Computed values

1. VRuCoNi (Pmmm): DFT (PBEsol) polycrystalline Poisson's ratio ν (Hill average) 0.276, aggregate compressional wave velocity V_P 6.806 km s⁻¹, isotropic aggregate V_S 3.784 km s⁻¹, Θ_D (elastic) 555.6 K
2. double perovskite NaBa₂O₆I: WC polycrystalline Poisson's ratio ν (Hill average) 0.248, aggregate compressional wave velocity V_P 5.082 km s⁻¹, isotropic aggregate V_S 2.941 km s⁻¹, Θ_D (elastic) 396.7 K
3. BiTe (Fm-3m, cubic): BEEF-vdW polycrystalline Poisson's ratio ν (Hill average) 0.404
4. La₆C₂SnSb (Fm-3m, cubic): DFT (PBEsol) polycrystalline Poisson's ratio ν (Hill average) 0.243, aggregate compressional wave velocity V_P 4.280 km s⁻¹, isotropic aggregate V_S 2.494 km s⁻¹, Θ_D (elastic) 274.5 K